Calculated properties

Cu<sub>2</sub>Ga<sub>2</sub>Se<sub>3</sub>S (space group C2)
functional: r²SCAN
rms displacement of Cu along the a axis at 298 K: 0.124 angstrom
rms vibrational amplitude of Cu in the b direction at 298 K: 0.122 angstrom
u<sub>rms</sub>,∥c(Cu, 298 K): 0.125 angstrom
rms displacement of Ga along the a axis at 298 K: 0.094 angstrom
rms vibrational amplitude of Ga in the b direction at 298 K: 0.097 angstrom
u<sub>rms</sub>,∥c(Ga, 298 K): 0.096 angstrom

VCo<sub>2</sub>Ga<sub>3</sub> (space group P4/mmm)
functional: r²SCAN
remark: The state that began with all its spins parallel has moments of quite other sizes and reversed spins on V, and lies 45 meV per spin above this order in r2SCAN, which is far less than spins in those directions do in the model. So its spins don't follow the model, and none of these values can be relied on
spin-wave velocity along the fastest direction: 190 km s⁻¹

Hf<sub>2</sub>Pt<sub>2</sub>Au (space group P4/mbm), 197Au nuclear gamma resonance (NGR) spectrum
functional: r²SCAN
quadrupole splitting ΔE<sub>Q</sub> of Au: 2.89 mm/s
gold electric field gradient (V<sub>zz</sub>): 27.3 ×10²¹ V/m²
quadrupole asymmetry parameter for gold: 0.00

Ba3Al4O9 (space group P-1), La on Ba's site, site 2i at 0.18 0.56 0.15, in the growth that favours it most
functional: r2SCAN with HSE06 band edges
remark: further charges may be stable
formation energy E<sub>f</sub> of the defect with charge +1 for a Fermi level at the top of the valence band: -3.60 eV